First-principles data

1. cubic perovskite thallium manganese chloride: HSE06+D3 computed smallest direct gap 5.20 eV, mass density 4.73 g/cm^3; vs expt.: TlMnCl3 (phase not stated): density 4.856 g/cm³ (298 K, from lattice constants)
2. orthorhombic NaLiO (Pnma): DFT-r2SCAN computed smallest direct gap 3.20 eV
3. K2CdZnP2 (Ibam): DFT-HSE06 computed smallest direct gap 1.43 eV
4. monoclinic BiAsO4 (bismuth(III) arsenate) (C2/c): DFT-HSE06 computed smallest direct gap 3.96 eV
5. CdGa2GeN4 (Pmn21): r2SCANh computed smallest direct gap 2.54 eV, mass density 6.52 g/cm^3, energy relative to competing phases 21 meV atom⁻¹
6. trigonal NaLuSe2 (P-3m1): DFT-HSE06 computed smallest direct gap 3.78 eV
7. ilmenite sodium antimonate: DFT-PBE computed smallest direct gap 2.81 eV; vs expt.: band gap 3.6 eV (ilmenite)
8. monoclinic CsSbAsF7 (P2_1): DFT-HSE06 computed smallest direct gap 5.88 eV
9. CsCl-type rubidium fluoride: DFT-HSE06 computed smallest direct gap 8.61 eV; vs expt.: RbF (Fm-3m): band gap 10.4 eV
10. monoclinic Hg2OBr (C2/c): DFT-HSE06 computed smallest direct gap 2.70 eV
11. monoclinic RbAuBr4 (rubidium tetrabromoaurate) (P2_1/c): HSE06+D3 computed smallest direct gap 2.59 eV, computed Eg (with SOC) 2.46 eV, mass density 5.20 g/cm^3, energy relative to competing phases -30 meV atom⁻¹; vs expt.: RbAuBr4 (phase not stated): density 4.92 g/cm³ (pycnometry)
12. rhombohedral KSiBO4 (R3): DFT-HSE06 computed smallest direct gap 7.19 eV
13. orthorhombic CaBeF4 (calcium fluoroberyllate) (Cmcm): r2SCAN0 computed smallest direct gap 11.74 eV, mass density 2.94 g/cm^3, energy relative to competing phases 14 meV atom⁻¹
14. Be2TiSe4 (I-42m): HSE06+D3 computed smallest direct gap 2.83 eV, mass density 4.27 g/cm^3, energy relative to competing phases 254 meV atom⁻¹
15. rhombohedral CdCN2 (cadmium cyanamide) (R-3m): DFT-HSE06 computed smallest direct gap 3.71 eV
16. LiBaAs (P63/mmc): r2SCAN+rVV10 computed smallest direct gap 1.28 eV